Calculated properties

| Formula | Case | Functional | Remark | Result |
|---|---|---|---|---|
| amorphous indium gallium zinc oxide with an atomic ratio of In:Ga:Zn = 2:1:3 | O atom (bonded to 1 In, 1 Ga and 2 Zn; to 1 In, 1 Ga and 3 Zn without the defect; 3.08 Å from the defect) at interstitial H (charge -1; as a hydroxyl; nearest metals Zn at 2.5 Å, In at 2.7 Å, Zn at 2.7 Å, Zn at 2.8 Å and In at 3.1 Å) | HSE06 on r2SCAN geometries | such values missed their lab check; a learned potential made the glass; metals trap two of the electrons, and in HSE06 such forms are almost never as stable as charge +1; includes a lasting rearrangement of the glass | C_Q (e²qQ/h) of ¹⁷O 2.50 MHz |
| a-GaZnO (Ga:Zn = 2:1) | O atom (bonded to 3 Ga; 2.49 Å from the defect) at an O vacancy (charge +2; the missing O was bonded to 2 Ga and 1 Zn; nearest metals Ga at 1.8 Å, Zn at 2.3 Å, Ga at 2.4 Å, Ga at 3.1 Å and Ga at 3.1 Å) | r²SCAN | such values missed their lab check; a learned potential made the glass | C_Q (e²qQ/h) of ¹⁷O 4.72 MHz; electric field gradient asymmetry parameter 0.60 |
| amorphous indium gallium zinc oxide with an atomic ratio of In:Ga:Zn = 3:2:1 | O atom (bonded to 2 In and 1 Ga; 2.78 Å from the defect) at an O vacancy holding one H (charge +1; as H on metal; the missing O was bonded to 1 In and 2 Ga; nearest metals Ga at 1.7 Å, Ga at 2.1 Å, In at 2.5 Å, Ga at 3.0 Å and Zn at 3.6 Å) | LAK on r2SCAN geometries | such values missed their lab check; a learned potential made the glass | C_Q (e²qQ/h) of ¹⁷O 5.13 MHz |
| amorphous indium gallium zinc oxide with an atomic ratio of In:Ga:Zn = 1:2:1 | O atom (of a hydroxyl; neighbours Zn at 1.98 Å (which has 4 O), Zn at 2.07 Å (4 O); H at 0.974 Å; 0.97 Å from the defect) at interstitial H (charge -1; as a hydroxyl; nearest metals Zn at 2.5 Å, Zn at 2.5 Å, Ga at 2.6 Å, Ga at 2.6 Å and Ga at 2.9 Å) | LAK on r2SCAN geometries | such values missed their lab check; a learned potential made the glass; metals trap two of the electrons, and in HSE06 such forms are almost never as stable as charge +1; includes a lasting rearrangement of the glass | C_Q (e²qQ/h) of ¹⁷O -4.45 MHz; electric field gradient asymmetry parameter 0.51 |
| amorphous In-Zn oxide (In:Zn = 1:5) | O atom (bonded to 1 In and 3 Zn; 2.44 Å from the defect) at an O vacancy with one H 2.2 Å away (charge -1; as H on metal; the missing O was bonded to 4 Zn; the metals nearest to the vacant site are Zn at 1.6 Å, Zn at 1.6 Å, Zn at 1.9 Å, Zn at 2.3 Å and Zn at 3.4 Å) | r²SCAN | such values missed their lab check; a learned potential made the glass; it may ionize in a larger cell; metals trap two of the electrons, and in HSE06 such forms are almost never as stable as charge +1 | C_Q (e²qQ/h) of ¹⁷O 2.77 MHz; electric field gradient asymmetry parameter 0.38 |
| a-GaZnO (Ga:Zn = 5:1) | O atom (bonded to 2 Ga and 1 Zn at 1.82 to 1.95 Å) (the lower in coupling of 2 such), pristine, quenched model 8 | r²SCAN | such values missed their lab check; a learned potential made the glass | C_Q (e²qQ/h) of ¹⁷O 5.25 MHz; electric field gradient asymmetry parameter 0.68 |
| amorphous Ga-Zn oxide (Ga:Zn = 1:5) | O atom (bonded to 4 Zn; 3.43 Å from the defect) at an O vacancy holding two H (charge +2; as one H on metal and a hydroxyl; the missing O was bonded to 2 Ga and 1 Zn; nearest metals Ga at 1.7 Å, Zn at 2.0 Å, Ga at 2.9 Å, Zn at 3.0 Å and Ga at 3.3 Å) | LAK on r2SCAN geometries | such values missed their lab check; a learned potential made the glass | C_Q (e²qQ/h) of ¹⁷O 2.06 MHz |
| a-InZnO (In:Zn = 5:1) | O atom (bonded to 3 In; 2.91 Å from the defect) at an O vacancy with one H 4.1 Å away (charge +1; as H on metal; the missing O was bonded to 4 In; the metals nearest to the vacant site are In at 2.2 Å, In at 2.3 Å, In at 2.5 Å, In at 2.7 Å and Zn at 2.9 Å) | r²SCAN | such values missed their lab check; a learned potential made the glass | C_Q (e²qQ/h) of ¹⁷O 6.12 MHz; electric field gradient asymmetry parameter 0.75 |
| amorphous indium gallium zinc oxide with an atomic ratio of In:Ga:Zn = 1:4:1 | O atom (bonded to 1 In, 1 Ga and 1 Zn; 2.55 Å from the defect) at an O vacancy (charge 0; the missing O was bonded to 1 In, 1 Ga and 1 Zn; nearest metals Ga at 1.5 Å, In at 1.8 Å, Zn at 2.5 Å, Ga at 3.3 Å and Ga at 3.5 Å) | LAK on r2SCAN geometries | such values missed their lab check; a learned potential made the glass | C_Q (e²qQ/h) of ¹⁷O 4.44 MHz |
| a-GaZnO (Ga:Zn = 1:1) | O atom (bonded to 2 Ga and 2 Zn; to 1 Ga and 3 Zn without the defect; 3.33 Å from the defect) at interstitial H (charge +1; as a hydroxyl; nearest metals Zn at 2.5 Å, Ga at 2.5 Å, Ga at 2.5 Å, Ga at 2.6 Å and Zn at 2.8 Å) | LAK on r2SCAN geometries | such values missed their lab check; a learned potential made the glass; includes a lasting rearrangement of the glass | C_Q (e²qQ/h) of ¹⁷O 2.78 MHz |
| amorphous form of In2O3 | O atom (bonded to 4 In; 3.10 Å from the defect) at interstitial H (charge -1; as a hydroxyl; nearest metals In at 2.5 Å, In at 2.7 Å, In at 2.9 Å, In at 2.9 Å and In at 3.1 Å) | LAK on r2SCAN geometries | such values missed their lab check; a learned potential made the glass; the structure isn't a minimum in HSE06; it may ionize in a larger cell; metals trap two of the electrons, and in HSE06 such forms are almost never as stable as charge +1 | C_Q (e²qQ/h) of ¹⁷O -2.88 MHz |
| a-InGaO (In:Ga = 3:1) | O atom (bonded to 3 In and 1 Ga; 3.40 Å from the defect) at an O vacancy (charge 0; the missing O was bonded to 2 In and 1 Ga; nearest metals In at 1.9 Å, In at 2.1 Å, Ga at 2.1 Å, In at 3.4 Å and In at 3.5 Å) | r²SCAN | such values missed their lab check; a learned potential made the glass; it may ionize in a larger cell | C_Q (e²qQ/h) of ¹⁷O 2.59 MHz; electric field gradient asymmetry parameter 0.23 |
| amorphous In-Ga-Zn oxide (In:Ga:Zn = 2:3:1) | O atom (bonded to 2 In and 1 Ga; 2.43 Å from the defect) at interstitial H (charge -1; as H on metal; nearest metals In at 1.8 Å, Ga at 1.9 Å, In at 2.5 Å, Zn at 2.6 Å and In at 3.2 Å) | HSE06 on r2SCAN geometries | such values missed their lab check; a learned potential made the glass; usually not the lowest form at this charge | C_Q (e²qQ/h) of ¹⁷O 5.14 MHz |
| amorphous indium gallium zinc oxide with an atomic ratio of In:Ga:Zn = 3:1:1 | O atom (bonded to 3 In and 1 Zn; 2.65 Å from the defect) at an O vacancy holding one H (charge +1; as H on metal; the missing O was bonded to 2 In, 1 Ga and 1 Zn; nearest metals Ga at 1.8 Å, Zn at 2.3 Å, In at 2.6 Å, In at 2.9 Å and In at 3.1 Å) | r²SCAN | such values missed their lab check; a learned potential made the glass | C_Q (e²qQ/h) of ¹⁷O 3.26 MHz; electric field gradient asymmetry parameter 0.27 |
| a-InGaO (In:Ga = 1:5) | O atom (bonded to 1 In and 2 Ga; 2.81 Å from the defect) at an O vacancy holding one H (charge -1; as H on metal; the missing O was bonded to 1 In and 2 Ga; nearest metals In at 1.8 Å, Ga at 2.0 Å, Ga at 2.2 Å, Ga at 3.3 Å and Ga at 3.5 Å) | HSE06 on r2SCAN geometries | such values missed their lab check; a learned potential made the glass; metals trap two of the electrons, and in HSE06 such forms are almost never as stable as charge +1 | C_Q (e²qQ/h) of ¹⁷O 4.72 MHz |
| a-InZnO (In:Zn = 1:2) | O atom (bonded to 2 In and 2 Zn at 1.90 to 2.42 Å), pristine, quenched model 7 | r²SCAN | such values missed their lab check; a learned potential made the glass | C_Q (e²qQ/h) of ¹⁷O -2.23 MHz; electric field gradient asymmetry parameter 0.63 |